First-principles data

ReB2-type ruthenium diboride; HSE (remark: without LO-TO splitting); top zone-centre optical mode 741 cm⁻¹
monoclinic Mg3Pd6Ag2Au (C2/m), (001) in-plane biaxial strain of -0.8%; GGA-PBEsol; V/N 15.3 Å³/atom